r²SCAN gives AgLaSrSi3 [Fmmm] a ħω_p of 2.9 eV, a vF,rms of 0.39 ×10⁶ m/s, a sum of the spin-up and spin-down DOS at the Fermi energy of 0.48 per eV per atom, an electron-phonon interaction constant λel-ph of 0.57, a transport electron-phonon coupling constant of 0.57 and a phonon energy ħω where cumulative λtr(ω) reaches λtr/2 of 14 meV.
r2SCAN+U gives Cr2O(PO4) [C2/c] (at 600 K) a phonon thermal conductivity along the a axis of 4.4 W m-1 K-1, a κ_lat (b axis) of 2.5 W m-1 K-1 and a κL along c of 2.9 W m-1 K-1.
r2SCAN+rVV10 gives CuSm2RbSe4 [Cmcm] (at 300 K) a phonon frequency at 50% of cumulative κ_lat (grain size 100 nm) of 43 cm⁻¹ and a phonon frequency at 90% of cumulative κ_lat (grain size 100 nm) of 97 cm⁻¹.
r2SCAN + SOC predicts that conduction-band electrons in SnZrF6 [Fm-3m] has a Seebeck coefficient at 600 K and a carrier concentration of 1e+18 cm⁻³ of -736 μV/K, a Seebeck coefficient at 600 K and a carrier concentration of 1e+19 cm⁻³ of -538 μV/K, a Seebeck coefficient at 600 K and a carrier concentration of 1e+20 cm⁻³ of -341 μV/K and a Seebeck coefficient at 600 K and a carrier concentration of 1e+21 cm⁻³ of -152 μV/K.